hydroxylated monoclinic HfO2(-111) with 2.3 terminal and 2.3 bridging OH/nm², reaction O-H* + Si(nPr)(OMe)3 → O-Si(nPr)(OMe)2* + MeOH (first ligand exchange), 1.31 nm² simulation cell / HSE06-D3(BJ)//r2SCAN+rVV10 (remark: r2SCAN+rVV10 missed its lab check on barriers; a lower path may exist) / activation barrier (from the adsorbed state): 0.68 eV / transition-state energy (relative to the separated reactants): -1.55 eV / reverse barrier (from the adsorbed products): 1.43 eV / overall barrier (largest rise from any state to a later one, desorption included): 1.15 eV
clean Cu2O(111), ordered monolayer of the phosphonic acid C6H6F9O3P (R-PO(OH)2 → RPO3H* + H*, R = 1H,1H,2H,2H-perfluorohexyl, H* on a surface anion), grafting density 3.23 molecules/nm², 1 per simulation cell / BEEF-vdW on rev-vdW-DF2 geometries (remark: this kind of calculation missed its lab check; such changes were mostly too negative; a non-stoichiometric surface may be more stable; includes a rearrangement of the surface) / change in work function on coating (the step in the vacuum level, with no band bending): 0.74 eV